Computed values

At the DFT-r2SCAN level, CaMg₄Ag₅ (No. 123) shows a zz component of the Ca electric-field-gradient tensor in its principal axis system of -1.50 ×10²¹ V/m², a (Vxx − Vyy)/Vzz at the Ca site of 0.00, an absolute value of the nuclear quadrupole coupling constant of calcium of 1.48 MHz and a highest nuclear quadrupole resonance frequency of calcium of 0.317 MHz.

At the DFT-r2SCAN level, Mg₅Ir₃ (No. 65) shows a ⟨q_Bader⟩(Mg) of 1.56 e and a ⟨q_Bader⟩(Ir) of -2.60 e.

At the r²SCAN shifted to the HSE06 gap level, Li₂TlIO₆ (No. 146) shows an ordinary-ray index of refraction at a wavelength of 589 nm of 2.16 and an index of refraction along c at a wavelength of 589 nm of 2.18.

At the r²SCAN+rVV10 level, Na₂Sr₃Br₈ (No. 12) shows a mean atomic volume of 35.0 Å³ per atom.

According to DFT-HSE06, Na5Co3F14 (P21/c) has a theoretical band-gap energy of 4.04 eV.

At the DFT-r2SCAN level, Li₃Mg₃In₂ (No. 160) shows a mean Bader atomic volume of lithium of 4.1 Å³, a mean Bader atomic volume of magnesium of 9.7 Å³ and a mean Bader atomic volume of indium of 59.4 Å³.

According to DFT-r2SCAN, Zr₂NiCu₃Si₄ (No. 115) has an interband part of Im ε(ω) at a photon energy of 0.5 eV of 17, an interband part of Im ε(ω) at a photon energy of 0.75 eV of 18, an interband part of Im ε(ω) at a photon energy of 1 eV of 26, an interband part of Im ε(ω) at a photon energy of 1.25 eV of 31, an interband part of Im ε(ω) at a photon energy of 1.5 eV of 25 and an interband part of Im ε(ω) at a photon energy of 2 eV of 22.

According to r²SCAN+U+rVV10, CsCrI3 (Pbcn) has a zz component of the Cs electric-field-gradient tensor in its principal axis system of 3.19 ×10²¹ V/m², a (Vxx − Vyy)/Vzz at the Cs site of 0.11, an absolute value of the nuclear quadrupole coupling constant of cesium of 0.265 MHz, a highest nuclear quadrupole resonance frequency of cesium of 0.057 MHz, a zz component of the Cr electric-field-gradient tensor in its principal axis system of -6.65 ×10²¹ V/m² and a (Vxx − Vyy)/Vzz at the Cr site of 0.39.

At the r²SCAN+rVV10 level, NaAg₃HfSe₄ (No. 215) shows a mean atomic volume of 27.2 Å³ per atom.

According to DFT-r2SCAN, PdPt2Ag4 (R-3m) has a perceptual lightness L* of 82, a CIELAB a* of 1, a CIELAB b* of 3 and a CIELAB chroma C* of 3.

At the DFT-r2SCAN level, MgIr₂Zn₆ (No. 166) shows a zz component of the Mg electric-field-gradient tensor in its principal axis system of -4.02 ×10²¹ V/m², a (Vxx − Vyy)/Vzz at the Mg site of 0.00, an absolute value of the nuclear quadrupole coupling constant of magnesium of 19.4 MHz, a highest nuclear quadrupole resonance frequency of magnesium of 5.81 MHz, a zz component of the Zn electric-field-gradient tensor in its principal axis system of 5.54 ×10²¹ V/m² and a (Vxx − Vyy)/Vzz at the Zn site of 0.17.

According to r²SCAN+rVV10, BaPtBi (Imma) has an absolute value of the nuclear quadrupole coupling constant of bismuth of 582 MHz and a highest nuclear quadrupole resonance frequency of bismuth of 96.7 MHz.

At the DFT-r2SCAN level, Mg₂PdH₄ (No. 15) shows an E_form of -0.29 eV atom⁻¹.

According to r²SCAN+rVV10, C₁₀H₁₄B₂Cl₄MnN₂O₄ (No. 2) has a C45 of 11.8 GPa, a C46 of -6.1 GPa and a C56 of -3.1 GPa.

According to DFT-r2SCAN, Y₄Rh₇Bi₆ (No. 229) has an E_form of -0.65 eV atom⁻¹.

According to DFT-r2SCAN, SrPt₂InSb (No. 11) has an E_form of -0.87 eV atom⁻¹.

At the DFT-r2SCAN level, La₂Ga₃Ge₄ (No. 64) shows a N(EF) of 0.25 per eV per atom.

At the DFT-r2SCAN level, LaCuZnSi₂ (No. 119) shows an E_form of -0.56 eV atom⁻¹.

According to DFT-r2SCAN, Ti₂V₄Ge₃C₃ (No. 15) has a theoretical band-gap energy of 0.00 eV.

According to r²SCAN+rVV10, C₂H₈Cl₆CuNZr (No. 14) has a 4d-projected electron count per Zr site in the occupied bands of 2.1, a barycentre of the filled part of the Zr 4d band referenced to the valence band edge Ev of -3.82 eV, a 2p-projected electron count per C site in the occupied bands of 3.1, a barycentre of the filled part of the C 2p band referenced to the valence band edge Ev of -5.67 eV, a 3p-projected electron count per Cl site in the occupied bands of 5.5 and a barycentre of the filled part of the Cl 3p band referenced to the valence band edge Ev of -3.18 eV.

According to DFT-r2SCAN, MgMnB₄ (No. 191) has an intraband plasma frequency of 3.77 eV, a r.m.s. Fermi speed of 4.19 ×10⁵ m/s, a ρλ of 17.5 ×10⁻¹⁶ Ω m², a ħω_p,min of 1.53 eV, a largest principal plasma frequency of 4.49 eV and a resistivity–mean free path product along the best axis of 12.6 ×10⁻¹⁶ Ω m².

At the DFT-r2SCAN level, Sc8CoCu2 (C2/m) shows a modulus of rigidity of 37.3 GPa, a Young's modulus of 95.3 GPa, a Poisson's ratio of 0.28, a ρ_calc of 4.12 g/cm³, a hydrostatic bulk modulus of 71.3 GPa and a Ranganathan–Ostoja-Starzewski anisotropy index of 0.39.

According to DFT-r2SCAN, Ca₂AgAu₄Sn₃ (No. 115) has a mean Bader atomic volume of calcium of 15.8 Å³, a mean Bader atomic volume of silver of 21.4 Å³, a mean Bader atomic volume of gold of 27.8 Å³ and a mean Bader atomic volume of tin of 23.9 Å³.

At the r²SCAN+rVV10 level, Rb2N2Te (C2/c) shows a ⟨q_Bader⟩(Rb) of 0.79 e, a ⟨q_Bader⟩(N) of -0.09 e and a ⟨q_Bader⟩(Te) of -1.39 e.